Computed values

Formula & Symmetry & System & experimental value & Theory & Remark & Result \\
\hline
antiperovskite CdCNi$_{3}$ & Pm$\bar{3}$m & - & - & PBE & - & density of electronic states g(E) within roughly 0.2 eV on either side of the Fermi level 0.838 states/eV per atom \\
BaFCl & F$\bar{4}$3m & on the lattice of SrFCl & - & LDA & - & lowest zone-centre optic mode frequency (negative when imaginary) 181.7 cm^-1 \\
Ge$_{3}$Si & P6$_{3}$mc & +3% shear strain between [0001] and [1-100] & - & PBE0 & - & theoretical E$_{gap}$ 1.4 eV \\
CaPbTi$_{2}$O$_{6}$ & P4mm & - & - & MACE-MPA-0 (machine-learned potential) & - & atomic volume 14 Å³ per atom \\
BaNCTeCl & P2$_{1}$/m & - & - & HSE06@PBE & - & theoretical E$_{gap}$ 3.5 eV \\
Pt2Pd3RuSi3 & Pm & - & - & PBEsol & - & theoretical E$_{gap}$ 0.0 eV \\
GaAl & Pm$\bar{3}$m & - & - & PBE+D3(BJ) & doubtful & average v$_{F}$ 14.76 10⁵ m/s \\
MgSiO$_{3}$ & C2/m & - & MgSiO3 (ilmenite): bulk modulus = 212 GPa (isothermal) & MACE-MPA-0 (machine-learned potential) & - & K$_{0}$ 170 GPa \\